{"formula": "3C-silicon carbide", "case": "lithium substitutional on carbon, charge state +3, off-site Li (interstitial–vacancy-like), free-carrier scattering neglected, defect concentration 1×10²⁰ cm⁻³", "xc": "HSE06 (partly with r2SCAN force constants) + T-matrix and Boltzmann transport", "remark": "the same calculation in r2SCAN missed its lab check on dopants that give free carriers; the defect's scattering is probably a little low; may not be converged in the phonon mesh; from a small supercell, whose images affect the defect strongly", "reduction of the lattice thermal conductivity at 300 K [%]": 60, "added thermal resistivity at 300 K [m K/kW]": 2.8}